1. homogeneous gas-phase protolytic reaction between Ga(C₂H₅)₃ and HBr producing Ga(C₂H₅)₂Br and C₂H₆: PBE0-D3(BJ)//ωB97X-D3(BJ) reaction enthalpy at 298 K -172.4 kJ/mol
2. Si (Fd-3m) with O on 3.12% of the Si sites (1.5×10²¹ cm⁻³), periodic array of neutral dopants, at the undoped r2SCAN lattice, site symmetry mm2, no spin-orbit coupling: HSE06 on r2SCAN geometries (remark: not checked against measurements) theoretical band gap of the undoped host 1.142 eV
3. reconstructed amorphous SiO₂ with F, one impact of a neutral 15 eV Ar atom, incident along the normal, aimed at a point 0.1 Å from the highest atom, which is F, on a line that passes 0.10 Å from F 0.8 Å above the top and 1.02 Å from Si 0.4 Å below the top, slab at 0 K: PBEsol molecular dynamics (remark: not checked against measurements; one trajectory, not a mean; a learned potential made the glass) relaxed depth of the Ar that stays (below the host's highest atom, negative above it) 0.9 Å, distance from the Ar that stays to the nearest F atom (after relaxing) 3.62 Å, number of the slab's bonds left broken (between the atoms that remain, after relaxing) 1, number of new bonds in the slab (between the atoms that remain, after relaxing) 2
4. hexagonal La₂O₃ (#164), N incorporated on the O sublattice, total magnetic moment 0 μB for q = +1 and 1 μB for q = 0, metastable configuration at q = 0: hybrid DFT (HSE06) (remark: one charge is never the lowest (negative U); the host also self-traps holes; such energies were too low in their lab check) vertical emission energy if radiative (hole capture at charge 0) 3.22 eV
5. reaction MoCp(CO)2(NO)* → Mo(cyclo[CCHCHCHCH])(CO)2(NO)* + H* on Mo(321) precovered with 10.8 NH per nm², periodic surface cell of 1.67 square nanometres: harmonic transition-state theory on rev-vdW-DF2 (remark: this method missed its lab check on clean surfaces' barriers; the barrier may be far too high, as the path may not begin at the reactant's lowest pose; may be too fast, as any rise to the separated fragments isn't counted) log10 of the reaction probability per collision from the gas (300 °C, if the layer doesn't block it) -2.1
6. the reaction N2H4* → NH2NH* + H* on Ir(111) precovered with 1.2 (EtCp) per nm², 1.61 nm² cell: r2SCAN+rVV10//rev-vdW-DF2 (remark: the same calculation in rev-vdW-DF2 missed its lab check on clean surfaces' barriers; any barrier to entering the layer is left out) energy of the transition state relative to the gas-phase reactant -0.88 eV
7. Mg₃CdTe₄ (#215), interstitial Co atom, atomically ordered alloy, growth limit most favourable to defect formation, cobalt chemical potential of 0 eV measured from the element: r2SCAN+rVV10 with HSE06 band edges (remark: a lower state may be missing; not checked against measurements) formation energy with Fermi level at valence band top (charge +2) -0.30 eV, formation energy with Fermi level at valence band top (charge +1) 0.37 eV, formation energy with Fermi level at valence band top (charge 0) 2.85 eV, formation energy with Fermi level at valence band top (charge -1) 5.15 eV, formation energy with Fermi level at valence band top (charge -2) 8.45 eV, formation energy with Fermi level in mid gap 1.75 eV
8. S adatom on clean m-HfO₂(1̄11), coverage of 0.76 nm⁻²: rev-vdW-DF2//r2SCAN+rVV10 (remark: not checked against measurements) adsorption energy (negative if bound) -2.64 eV
9. non-crystalline In-Ga oxide of metal composition In:Ga = 1:1, In atom (bonded to 4 O; to 5 O without the defect; 2.69 Å from the defect) at an O vacancy holding two H (charge +2; as one H on metal and a hydroxyl; the missing O was bonded to 3 In and 1 Ga; nearest metals In at 2.0 Å, In at 2.2 Å, Ga at 2.4 Å, In at 2.8 Å and In at 3.8 Å): DFT (r2SCAN) (remark: such values missed their lab check, which had only other elements; a learned potential made the glass) quadrupole coupling C_Q of ¹¹⁵In 313 MHz, field-gradient asymmetry η 0.89
10. 2×1 reconstructed Si₀.₅Ge₀.₅(100) surface, each dimer atom bearing one H, with O added at a density of 3.3 per square nanometre, recoil ejection of SiH from the surface, outward-normal kick to the whole SiH group, 1 Si-Ge and 2 Si-O bonds to the surface, Si 1.36 Å below the highest atom, 1.22 nm² cell, 0 K: r2SCAN molecular dynamics (remark: not checked against measurements) outward kinetic energy left to the SiH once it has escaped (estimated after a recoil of 15.58 eV) 0.41 eV
11. isolated Mg adatom at a close-packed step edge of Al(100): r2SCAN+rVV10 (remark: this method missed its lab check on barriers) hopping barrier on the upper terrace 0.446 eV, hopping barrier along the step's foot 0.220 eV, barrier for descending the step by a hop, from its upper edge 0.611 eV, Ehrlich-Schwoebel barrier by a hop (descent saddle less terrace saddle) 0.150 eV, barrier for descending the step by exchange, from its upper edge 0.538 eV, Ehrlich-Schwoebel barrier by exchange (descent saddle less terrace saddle) 0.077 eV
12. thermal atomic layer deposition of rhodium on Rh(211) from rhodium acetylacetonate (Rh(acac)3) and O₃, doses: 10 Pa for 2 s then 100 Pa for 10 s, with 5 s purges, acac: acetylacetonate: a mean-field microkinetic model on r2SCAN+rVV10//rev-vdW-DF2 (worse than guessing on published processes) (remark: this model missed its lab check; every site acts as a step edge in the model; the model has no sink for the precursor's carbon, so any that stays limits growth; crowding rests on a rough rule; saturation is unsure, as dense layers rebuild the surface; the slab's lower magnetic state isn't used; self-limited growth) net Rh growth per cycle (200 °C) 0.97 atoms/nm², net Rh growth per cycle (300 °C) 1.7 atoms/nm², net Rh growth per cycle (400 °C) 1.7 atoms/nm²
13. Si(100)-(2×1), with one H on each dimer atom, band of the antisymmetric Hf-N stretch of N bonded to two C and Hf (mixed with the rock of CH3 bonded to C; skeletal bend at N bonded to two C and Hf; one mode per cell) at the reacting site after the step Si-H* + Hf(NEt2)4 → Si-Hf(NEt2)3* + HNEt2, 1.2 nm² cell: rev-vdW-DF2 (remark: the product may have lower forms) harmonic wavenumber 429 cm-1
14. adsorbed HI on Si-terminated NbSi₂(101̄2) carrying 7.8 pre-adsorbed F per nm², periodic surface cell of 1.53 square nanometres: RPBE//rev-vdW-DF2 (remark: the same calculation in rev-vdW-DF2 missed its lab check on clean surfaces; the surface itself rearranges; the layer rearranges into a lower form than its reference) adsorption energy (negative if bound) 0.14 eV, change in adsorption energy from the clean surface (positive if weaker) 0.05 eV
15. Ru(acac)3 adsorbed on Al-terminated RuAl(100) precovered with 11.2 H per nm², 1.61 nm² cell, acac: acetylacetonate: r2SCAN+rVV10//rev-vdW-DF2 (remark: the same calculation in rev-vdW-DF2 missed its lab check on clean surfaces) adsorption energy (negative if bound) -5.01 eV, change in adsorption energy from the clean surface (positive if weaker) -1.59 eV
16. polar Pca2₁ ZrO₂ with cation-site fractions of 6.25% Ge and 6.25% Sn, zero stress, single Zr₂₈Ge₂Sn₂O₆₄ SQS cell, homogeneous polarization switching with polar and spacer layers interchanged: DFT (r2SCAN) (remark: the same calculation in r2SCAN+rVV10 missed its lab check; real films switch at far lower fields) intrinsic coercive field from the path's steepest slope (forward) 3.0 MV/cm, intrinsic coercive field from the path's steepest slope (backward) 3.4 MV/cm
17. aqueous-phase F⁻ attack that cleaves the Si–N bond of the SiN_x model cluster Si(NH₂)₃-NH₂, without additional explicit water molecules, etchant 1 mol L⁻¹, associative route: r2SCAN-D4/SMD//B3LYP-D4 (remark: this method missed its lab check; the change with temperature is unreliable; with so few waters the barrier may be far off; ωB97M-V's Si-N barriers are far below those from measured etch rates) log10 of the Eyring rate per bond in s⁻¹ (80 °C, 1 mol/L of etchant) -2.1
18. ZB InP, N incorporated on the P sublattice complexed with antisite P on the In sublattice, charge +1, spin 1/2, about C3v symmetry, nucleus: In with 1 N at 2.21 Å and 3 P at 2.56 to 2.58 Å, 2.21 Å from the atom with the most spin, mean of 3 alike: r2SCAN on HSE06 geometries (remark: this charge is never the stable one; the isotropic part lacks core polarization; in a test radical the isotropic part was over 25% off the all-electron value) isotropic ¹¹⁵In hyperfine coupling a -148 MHz, axial ¹¹⁵In hyperfine coupling b (A∥ = a + 2b) -4.60 MHz
19. fluorinated β-Ga₂O₃(010) with 2.9 terminal F and 8.7 μ-F per nm², etch step *GaF2 + HCl(g) → *GaF2-Cl + H (on 1 O) (HCl splitting its H-Cl bond), at a site with one Ga that starts bonded to F at 1.75, F at 1.99, O at 1.87, O at 1.87 and O at 2.05 Å, 1.37 nm² cell: transition-state theory on HSE06-D3(BJ)//r2SCAN+rVV10 (remark: not checked against measurements; the surface is metastable, as it has a lower form) log10 of the rate of crossing the barrier in s⁻¹ (from the gas at 1 Torr, per free site, 25 °C) 3.9, log10 of the rate of crossing the barrier in s⁻¹ (from the gas at 1 Torr, per free site, 250 °C) 3.1, log10 of the rate of crossing the barrier in s⁻¹ (from the gas at 1 Torr, per free site, 600 °C) 2.8, log10 of the rate constant of crossing the barrier in s⁻¹ (from the adsorbed state, 25 °C) 4.5, log10 of the rate constant of crossing the barrier in s⁻¹ (from the adsorbed state, 250 °C) 7.9, log10 of the rate constant of crossing the barrier in s⁻¹ (from the adsorbed state, 600 °C) 9.8
20. thermal ALD of TiSi2 on Si-terminated C49-TiSi2(021) (axes a < c < b) from TiF4, then SiH4, then H2, doses: 10 Pa for 2 s then 100 Pa for 10 s then 100 Pa for 10 s, with 5 s purges: a mean-field microkinetic model on r2SCAN+rVV10//rev-vdW-DF2 (worse than guessing on published processes) (remark: this model missed its lab check; some by-products' volatility is assumed; a dose's limit may be the assumed depth at some temperatures; near this end, the outcome rests on a by-product's vapour pressure, which is very unsure) highest temperature of the ALD window (scanned from 50 to 400 °C) 400 °C
21. Ge₄SeS₃ (#2), interstitial Au atom, ordered phase of the alloy: hybrid DFT (HSE06) distance from the Au atom to its nearest neighbour, S (charge +1) 2.33 Å, distance from the Au atom to its nearest neighbour, Ge (charge -1) 2.40 Å
22. reaction in which H₂O₂ in water oxidizes the germanium–silicon bond of the SiGe model cluster Ge(SiH₃)(OH)₂-SiH₃, microsolvated with 1 extra H2O, 1 mol·L⁻¹ etchant, oxidation in several steps: ωB97M-V/SMD//B3LYP-D4 (remark: this method missed its lab check; ωB97M-V's barriers for Ge and SiGe are far above those from measured etch rates) log10 of the Eyring rate per bond in s⁻¹ (25 °C, 1 mol/L of etchant) -3.0, log10 of the second-order Eyring rate constant per bond in L mol⁻¹ s⁻¹ (25 °C, dilute limit) -3.0
23. non-crystalline In-Ga oxide of metal composition In:Ga = 1:2, O atom (bonded to 2 In and 1 Ga; 3.20 Å from the defect) at an O vacancy (charge +2; the missing O was bonded to 1 In and 2 Ga; nearest metals Ga at 2.1 Å, Ga at 2.2 Å, In at 2.9 Å, In at 3.3 Å and Ga at 3.4 Å): LAK on r2SCAN geometries (remark: such values missed their lab check; a learned potential made the glass) quadrupole coupling C_Q of ¹⁷O 4.47 MHz
24. non-crystalline In-Zn oxide of metal composition In:Zn = 1:2, O atom (bonded to 1 In and 3 Zn; to 1 In and 4 Zn without the defect; 3.60 Å from the defect) at interstitial H (charge -1; as a hydroxyl; nearest metals Zn at 2.4 Å, Zn at 2.5 Å, Zn at 2.5 Å, Zn at 2.5 Å and In at 3.1 Å): HSE06 on r2SCAN geometries (remark: such values missed their lab check; a learned potential made the glass; it may ionize in a larger cell; metals trap two of the electrons, and in HSE06 such forms are almost never as stable as charge +1; includes a lasting rearrangement of the glass) quadrupole coupling C_Q of ¹⁷O -2.28 MHz